Simulation summary

Crystal, Symmetry, Theory, Remark, Formation energy per atom [eV atom⁻¹]
TiMn7Ge4, C2/m, LDA, doubtful: it includes the strain energy of another functional's geometry, -0.11
Mo4IrRh3, I4/mmm, BLYP, doubtful: it includes the strain energy of another functional's geometry, -0.17
ordered Ta3Te1.5S0.5, Amm2, r²SCAN, doubtful: it includes the strain energy of another functional's geometry, -0.38
Li2TaBiO6, R3, RPA@r2SCAN, -, -2.09
RbOsF6, R-3m, HSE06, -, -2.31
LiNi7, Fm-3m, AM05, -, 0.00
HfTiN2, P-3m1, HSE06, doubtful: it includes the strain energy of another functional's geometry, -1.69
Fe3PtNi2, Cmmm, MS1, doubtful: it includes the strain energy of another functional's geometry, -0.20
Cu3Rh4Ge2, P-3m1, HSE06, -, -0.40
FeNi3Al4, P4/mmm, r²SCAN, -, -0.55
AgLiCdSiS4, I-4, PBEsol, -, -0.74
MgAg2SnS4, I-4, LAK, doubtful: it includes the strain energy of another functional's geometry, -0.77
LaGd3Y4Bi4, C2/m, SevenNet-0 (machine-learned potential), -, -0.66
K2CdSnS4, I-42m, PBEsol, -, -0.88
Ba3Ta2O8, R-3m, MS-B86bl, -, -2.90
MgCd3TeS2Se, Pm, optB88-vdW, doubtful: it includes the strain energy of another functional's geometry, -0.79
K3Lu3Se2S4, C2/m, PET-MAD-S 1.6 (machine-learned potential), -, -2.08
Y6C2NO3, C2/m, PBEsol, -, -2.07
CdCu6In, P-6m2, r²SCAN, -, 0.02
CuInSnTe4, I-4, vdW-DF-cx, doubtful: it includes the strain energy of another functional's geometry, -0.13
RuWO4, I41md, vdW-DF-C09, doubtful: it includes the strain energy of another functional's geometry, -1.92
Rb2CsNbO4, I-42m, SevenNet-0 (machine-learned potential), -, -2.15
AgPt2Zn, I-4m2, HSE06, -, -0.25
HfZrTiO6, P3m1, r2SCAN+D3(BJ), -, -3.32
ZnIn3AsTe4, P1, PBEsol, -, -0.29
CsSrBiBr6, P312, PBEsol, -, -1.60
CaSnS2, P4/mmm, LDA, -, -1.43
NaBeAs, P4/nmm, r²SCAN, -, -0.52
Ru4AlGe3, Im-3m, r²SCAN, -, -0.38
ordered ScIn0.5Ga0.5S3, Pm, rVV10, -, -1.34
CsCaH2F, P4/mmm, RPA@r2SCAN, -, -1.57
Ca4PSbO, I4mm, SevenNet-0 (machine-learned potential), -, -1.65